HfAuAl (F$\bar{4}$3m) / PBEsol (remark: doubtful: two programs disagree under PBEsol) / hole mass (harmonic mean over directions): 0.258 m_e
Au$_2$PdSn (R3m) / HSE03 / volume: 20 Å³/atom
TiNbWCu (Pmmm) / AM05 / density of states within about 0.2 eV of the Fermi level: 0.842 states/eV per atom / mean Fermi velocity: 3.787 10⁵ m/s
Cd4SnTe5 (I4/mmm) / r²SCAN+SOC / formation energy: -0.4 eV/atom
Co$_2$Al$_2$Ge (P$\bar{3}$m1) / HISS / volume: 13 Å³/atom
Sc4InAlN6 (C2/m) / PBEsol / transverse speed of sound in a polycrystal: 5.268 km/s / elastic Debye temperature: 782.1 K
Ti$_2$MoC (C2/m) / MS-B86bl / formation energy: -0.4 eV/atom
Mo2Ru2CoIrSi6 (Fmm2), +2.4% shear strain between [010] and [001] / r2SCAN / mean distance to the nearest neighbour: 2.384 Å / shortest distance from Ir to its first shell of neighbours: 2.467 Å / longest distance from Ir to its first shell of neighbours: 2.526 Å